DFT results

Within DFT (PBEsol), In$_{2}$TeS (space group #166) is found to have a density of electronic states g(E) within roughly 0.2 eV on either side of the Fermi level of 0.517 states/eV per atom and a mean Fermi speed of 6.943 10⁵ m/s. KTaO$_{3}$ (space group #63) was studied in DFT-LDA, where its structural energy difference relative to the Pnma form equals 62.54 meV atom⁻¹. Within PET-OMat-S (machine-learned potential), VNi$_{3}$GeSi$_{3}$ (space group #6) is found to have a frequency of the lowest Γ-point optical mode (negative values denote imaginary frequencies) of 111.8 cm-1. Ti$_{5}$Si$_{3}$C (space group #193) (biaxially strained by +1.5% in the (0001) plane) was studied in DFT (PBEsol), where its computed band gap E$_{g}$ equals 0.00 eV. Within SCAN, Sr$_{2}$PbRuO$_{6}$ (space group #87) is found to have a magnetic moment per atom of 0.00 μ_B/atom. In$_{3}$AlAs$_{4}$ (space group #38) was studied in DFT-LDA, where its average volume per atom equals 26.1 A^3/atom. Sc$_{2}$NBr$_{3}$ (space group #72) (at 3 GPa) was studied in WC, where its computed minimum vertical band gap equals 1.704 eV. ZnO (space group #136) (biaxially strained by +0.5% in the (001) plane) was studied in DFT (PBE), where its lattice parameter along the a axis equals 5.651 angstrom, its lattice parameter c equals 3.271 angstrom, its ρ$_{calc}$ equals 5.175 g/cc, its average nearest-neighbor distance ⟨d$_{NN}$⟩ equals 1.974 angstrom, its shortest Zn–X distance (X in the first shell) equals 1.974 angstrom and its longest Zn bond length in the first coordination shell equals 2.044 angstrom. Measurements on unstrained ZnO (hexagonal (6mm), P63mc) find a density of 5.68 g/cm³ (single crystal). BiTaSe$_{4}$ (space group #187) (biaxially strained by -3% in the (0001) plane) was studied in PBE+D3(BJ), where its lattice parameter along the a axis equals 3.449 angstrom, its lattice parameter c equals 13.43 angstrom, its ρ$_{calc}$ equals 8.472 g/cc, its average nearest-neighbor distance ⟨d$_{NN}$⟩ equals 2.743 angstrom, its shortest Se–X distance (X in the first shell) equals 2.602 angstrom and its longest Se bond length in the first coordination shell equals 2.884 angstrom. Within r2SCAN meta-GGA, YTaAg2Cu8 (space group R3m) is found to have a ΔH$_{f}$ of -0.06 eV atom⁻¹. CdHg3Se4 (space group P-43m) (-0.5% biaxial strain in the (001) plane) was studied in PBEsol0, where its computed band gap E$_{g}$ equals 0.00 eV. Within SevenNet-l3i5 (machine-learned potential), MgOsO$_{3}$ (space group #148) (remark: doubtful: it relaxed to a cell whose proportions differ from the given one's by over 8%) is found to have an elastic constant C$_{44}$ of 70.27 GPa, a Voigt-Reuss-Hill Poisson ratio ν$_{VRH}$ of 0.382, a longitudinal wave velocity of the polycrystalline aggregate of 4.839 km/s, a speed of sound (shear waves, polycrystal) of 2.115 km/s and a Debye temperature derived from elastic moduli of 319.4 K. VNbO4 (space group Cmmm) (+2% biaxial strain in the (010) plane) was studied in DFT (PBEsol), where its density of electronic states g(E) within roughly 0.2 eV on either side of the Fermi level equals 0.589 states/eV per atom, its spin polarization near E$_{F}$ equals 85.03 %, its largest single-site spin moment (m$_{max}$) equals 1.557 μ_B, its strain energy E$_{s}$ equals 13.83 meV atom⁻¹ and its mean in-plane stress (negative in compression) equals 10.18 GPa. GaAl$_{3}$O$_{6}$ (space group #146) (lattice fixed to that of ScAl$_{3}$O$_{6}$) was studied in r2SCAN meta-GGA, where its conduction-band effective mass equals 0.37 m_0. Within SCAN, Ga$_{2}$NP (space group #160) is found to have a density of electronic states g(E) within roughly 0.2 eV on either side of the Fermi level of 0.058 states/eV per atom. Within DFT (PBEsol), InGa$_{3}$As$_{4}$ (space group #215) (biaxially strained by +2.4% in the (001) plane) is found to have an average volume per atom of 24.6 A^3/atom. Y$_{2}$S$_{2}$Se (space group #164) was studied in DFT-LDA, where its conduction-band effective mass equals 0.89 m_0. Within DFT (PBEsol), WMo$_{2}$N$_{3}$ (space group #12) (+3.6% shear, axes [100] and [010]) is found to have a density of electronic states g(E) within roughly 0.4 eV on either side of the Fermi level of 0.455 states/eV per atom, a strain energy E$_{s}$ of 10.97 meV atom⁻¹ and a shear stress σ$_{s}$ of 9.948 GPa. GaAlBP$_{3}$ (space group #8) was studied in DFT-LDA, where its ΔH$_{f}$ equals -0.14 eV atom⁻¹. Within DFT (PBEsol), WMoAl$_{10}$ (space group #149) (uniaxially strained by +2% along [11$\bar{2}$0]) is found to have a lattice parameter c of 8.800 angstrom, a ρ$_{calc}$ of 4.956 g/cc, an average nearest-neighbor distance ⟨d$_{NN}$⟩ of 2.735 angstrom, a shortest Mo–X distance (X in the first shell) of 2.731 angstrom, a longest Mo bond length in the first coordination shell of 2.858 angstrom and a mean strain normal to the load axis of -0.391 %. TiCrAlC (space group #164) (biaxially strained by +1% in the (0001) plane) was studied in r2SCAN meta-GGA, where its density of electronic states g(E) within roughly 0.2 eV on either side of the Fermi level equals 0.424 states/eV per atom. Within MACE-MPA-0 (machine-learned potential), Ga3N2P (space group P63mc) (at 1.5 GPa) is found to have an average volume per atom of 14.1 A^3/atom. SnO$_{2}$ (space group #137) was studied in PBE0, where its computed minimum vertical band gap equals 3.358 eV. As measured, SnO2 (P42/mnm) has a band gap of 3.5 eV (approximate). Cr$_{3}$Ir (space group #223) (uniaxially strained by -1.6% along [110]) was studied in DFT (PBEsol), where its density of electronic states g(E) within roughly 0.2 eV on either side of the Fermi level equals 1.473 states/eV per atom, its strain energy E$_{s}$ equals 2.929 meV atom⁻¹ and its longitudinal stress in uniaxial tension (+) or compression (−) equals -4.827 GPa.